At the LAK on r²SCAN geometries level, ZnO:Lu (P63mc, [Lu] = 2.6×10²¹ cm⁻³, 6.25% of Zn sites) (neutral dopants arranged periodically, fixed undoped r2SCAN cell, without spin-orbit interaction) (remark: not checked against measurements) shows an Ω$_{cell}$ × rms electron–dopant matrix element M$_{kk}$′ for k and k′ 0.60 Å⁻¹ apart at 1.05 eV from the band edge of 22 eV Å³.

According to r²SCAN+rVV10, an unsupported (010) nanosheet comprising 6 cationic layers of orthorhombic Pca21-ZrO$_2$ (polar axis ∥ c, 1 (3 O → 2 N)/27 Å² per face) (remark: not checked against measurements) has a mean bond length of surface nitrogen with 4 cation neighbours of 2.13 Å, a Bader partial charge averaged over surface nitrogen atoms bridging 4 cations of -1.68 e, a mean bond length of surface oxygen with 2 cation neighbours of 2.03 Å, a Bader partial charge averaged over surface oxygen atoms bridging 2 cations of -1.31 e, a mean bond length of surface oxygen with 4 cation neighbours of 2.20 Å and a Bader partial charge averaged over surface oxygen atoms bridging 4 cations of -1.38 e.

According to ωB97M-V//r²SCAN+rVV10, the reaction MoO2Cl2 → MoO2Cl* + Cl* (dissociative adsorption) on bare rutile SnO2(110) (cell cross-section 1.29 nm² parallel to the surface) (remark: not checked against measurements; sensitive to the slab's thickness) has an adsorption energy before reaction (negative if bound) of -2.02 eV, a reaction energy from separated reactants to product of -2.63 eV and an energy of reaction from isolated reactants to product, at the best site identified of -3.53 eV.

According to RPBE//rev-vdW-DF2, the reaction cyclo[CCCCHCHCH]* → CCHCHCHCC* on Si-terminated tetragonal WSi2(112) (remark: the barrier may be too low, as DFT didn't follow the whole path) has an E$_a$ from the adsorbed reactant of 3.05 eV.

According to PBE0-D3(BJ)//ωB97X-D3(BJ), dissociative ionization of gaseous S$_2$F$_2$ into SSF + F⁺ + 2 e⁻ by electron impact (parent molecule: disulfur difluoride) (remark: not checked against measurements) has a thermochemical threshold E$_{th}$(0 K) of 20.52 eV.

At the RPBE on rescaled rev-vdW-DF2 geometries level, Hf in place of one Mo atom 4.4 Å below the Mo(110) surface (remark: the same calculation in rev-vdW-DF2 missed its lab check on pure metals) shows a ΔE$_{sub}$ (Hf from Hf(s), Mo to Mo(s)) of -0.42 eV.

At the HSE06 on r²SCAN geometries level, an In atom (neighbours O at 2.10, 2.11, 2.16, 2.19 and 2.25 Å; nearest metal Zn at 3.18 Å; 3.46 Å from the defect) at an O vacancy (charge +1; the missing O was bonded to 3 Ga; nearest metals Ga at 1.9 Å, Ga at 1.9 Å, Ga at 2.2 Å, Ga at 2.9 Å and Zn at 3.4 Å) in melt-quenched amorphous InGaZnO$_4$ (quench rate 3 K/ps) (remark: a learned potential made the glass; this form is never the stable one in HSE06) shows a site-projected s spin magnetisation (PAW sphere) of -0.001 electrons, a p contribution to the atom's net spin in its projector augmented-wave (PAW) sphere of -0.001 electrons and a net spin of d character in the atom's projector augmented-wave sphere of 0.000 electrons.

According to ωB97M-V//ωB97X-D3(BJ), gaseous Hf(SiH3)(OMe)3 (name: trimethoxo(silyl)hafnium) (remark: not checked against measurements; the ion is at best metastable; a dipole-bound anion wouldn't show in this basis) has an adiabatic electron affinity (EA_a) of -0.21 eV.

At the DD-RSH-CAM level, substitutional Si on the Al site in AlSb (remark: a charge may not be stable; this method missed its lab check on levels) shows a FWHM at 300 K of the luminescence from hole capture by a centre of charge 0 of 0.22 eV.

At the PBE0-D3(BJ)//ωB97X-D3(BJ) level, the gas-phase dissociation MoS3 → MoS2 + S (remark: not checked against measurements) shows a D_0 of 4.14 eV.

At the PBE0-D3(BJ)//ωB97X-D3(BJ) level, the gas-phase dissociative electron attachment e⁻ + Al(CF3)3 → Al(CF3)2 + CF3⁻ (remark: not checked against measurements) shows a thermochemical threshold E$_{th}$(0 K) of 1.47 eV.

At the DFT (r2SCAN) level, an O atom (bonded to 1 In, 1 Ga and 1 Zn; 3.37 Å from the defect) at an O vacancy (charge 0; the missing O was bonded to 3 In and 1 Ga; nearest metals Ga at 1.6 Å, In at 1.9 Å, In at 2.4 Å, In at 2.4 Å and Ga at 3.5 Å) in amorphous In-Ga-Zn-O (In:Ga:Zn = 2:1:2) (remark: such values missed their lab check; a learned potential made the glass) shows an electric quadrupole coupling constant C_Q of the O-17 nucleus of 4.32 MHz and an EFG asymmetry parameter η of 0.17.